DFT results

At the r²SCAN+rVV10 level, VBSe3 in R-3 (at 300 K) shows a κ-weighted median phonon group velocity for transport along the most conductive direction of 2.2 km s⁻¹ and a median τ of heat-carrying phonons along the κ<sub>max</sub> direction of 11 ps. According to r²SCAN+U+rVV10, monoclinic Fe<sub>3</sub>(PO<sub>4</sub>)<sub>2</sub>·8H<sub>2</sub>O in C2/m has a vibrational Helmholtz energy A<sub>vib</sub> at 50 K of 182 meV per atom, a vibrational Helmholtz energy A<sub>vib</sub> at 100 K of 182 meV per atom, a vibrational Helmholtz energy A<sub>vib</sub> at 200 K of 176 meV per atom, a vibrational Helmholtz energy A<sub>vib</sub> at 298 K of 166 meV per atom, a vibrational Helmholtz energy A<sub>vib</sub> at 600 K of 109 meV per atom and a vibrational Helmholtz energy A<sub>vib</sub> at 1000 K of -9 meV per atom. At the DFT (r2SCAN) level, K2NiF4-type Rb2MgF4 in I4/mmm shows a one-dimensional r.m.s. amplitude of vibration of rubidium atoms at 298 K of 0.111 angstrom, a one-dimensional r.m.s. amplitude of vibration of magnesium atoms at 298 K of 0.088 angstrom and a one-dimensional r.m.s. amplitude of vibration of fluorine atoms at 298 K of 0.111 angstrom. At the r²SCAN+U level, Co2FeO6Sn in R3, no. 146 shows an average second-order on-site IFC of Co atoms of 311 N/m, an average second-order on-site IFC of Fe atoms of 235 N/m, an average second-order on-site IFC of Sn atoms of 393 N/m and an average second-order on-site IFC of O atoms of 221 N/m. At the r²SCAN+rVV10 level, monoclinic PtSe<sub>4</sub> in P2<sub>1</sub>/c (at T = 300 K) shows a frequency below which phonons contribute 50% of κ<sub>L</sub> of 35 cm-1 and a frequency below which phonons contribute 90% of κ<sub>L</sub> of 102 cm-1. At the HSE06+SOC level, holes in Bi2InS4F in C2/m shows a thermoelectric power (TEP) at 600 K with doping of 1e+18 per cubic centimetre of 744 μV/K, a thermoelectric power (TEP) at 600 K with doping of 1e+19 per cubic centimetre of 546 μV/K, a thermoelectric power (TEP) at 600 K with doping of 1e+20 per cubic centimetre of 350 μV/K and a thermoelectric power (TEP) at 600 K with doping of 1e+21 per cubic centimetre of 166 μV/K. According to HSE06+SOC, monoclinic ordered SnTe<sub>0.2</sub>Se<sub>0.8</sub> in C2/m has a Seebeck coefficient at zero doping and 300 K with 1/τ(E) ∝ DOS(E) of 96 μV/K, a Seebeck coefficient at zero doping and 600 K with 1/τ(E) ∝ DOS(E) of 79 μV/K and a Seebeck coefficient at zero doping and 900 K with 1/τ(E) ∝ DOS(E) of 69 μV/K. According to DFT (r2SCAN), triclinic Na<sub>2</sub>CaP<sub>2</sub>O<sub>7</sub> in P-1 has a vibrational Helmholtz energy A<sub>vib</sub> at 50 K of 83 meV per atom, a vibrational Helmholtz energy A<sub>vib</sub> at 100 K of 81 meV per atom, a vibrational Helmholtz energy A<sub>vib</sub> at 200 K of 71 meV per atom, a vibrational Helmholtz energy A<sub>vib</sub> at 298 K of 55 meV per atom, a vibrational Helmholtz energy A<sub>vib</sub> at 600 K of -29 meV per atom and a vibrational Helmholtz energy A<sub>vib</sub> at 1000 K of -192 meV per atom. According to r²SCAN+U, rutile MnF<sub>2</sub> in P4<sub>2</sub>/mnm has a specific isochoric heat capacity c<sub>v</sub> at T = 298 K of 0.708 J g⁻¹ K⁻¹. At the r²SCAN+rVV10 level, monoclinic ordered Mg<sub>0.5</sub>Cd<sub>0.5</sub>Te<sub>0.75</sub>Se<sub>0.25</sub> in C2 shows a specific isochoric heat capacity c<sub>v</sub> at T = 298 K of 0.259 J g⁻¹ K⁻¹. At the hybrid DFT (HSE06) level, rhombohedral BaOsF<sub>6</sub> in R-3 shows an electronic contribution to the dielectric constant of 2.54, an index of refraction of 1.60, a Δn of 0.045, a normal-incidence reflectance below the band gap of 0.053 and a high-frequency polarizability α<sub>∞</sub> of 9.31 Å³ per formula unit. In experiments on MnTe (P63/mmc), the static permittivity is 19.3 (hexagonal, single crystal, 300 K, unpolarised light, Kramers-Kronig of IR reflectance). According to PBEsol+U, alpha-MnTe in P6<sub>3</sub>/mmc has an ε(0) of 23.2.